At the HSE level, Na3LiRe4O16 (P-1) shows a computed band gap of 6.08 eV. According to r²SCAN, Rb3Fe4F13 (I4/mmm) has a computed band gap of 0.00 eV. At the r²SCAN level, NaLiAu2Si2 (Imm2) shows a computed band gap of 0.00 eV. According to HSE, RhSBr5 (P-1) has a computed band gap of 2.47 eV. At the HSE level, TlAgF4 (I-4m2) shows a computed band gap of 1.63 eV. At the GGA-PBE level, KCu3Te2 (C2/m) shows a computed band gap of 0.40 eV. At the r2SCAN+rVV10 level, Cr3SeI7 (P3m1) shows a computed band gap of 0.89 eV. According to HSE, CsNa2Au3Sb2 (R-3m) has a computed band gap of 0.78 eV. According to r2SCAN+U, Be3MnO5 (P31m) has a computed band gap of 1.85 eV. At the r²SCAN level, Ag2ZrIn (Fm-3m) shows a computed band gap of 0.00 eV. At the HSE level, Rb2CdGeSe4 (I-42m) shows a computed band gap of 2.73 eV. At the evGW0 level, orthorhombic dicalcium silicide shows a computed band gap of 0.91 eV. In the lab, it shows a band gap of 0.9 eV (298 K, from conductivity slope or optical absorption edge, not stated which).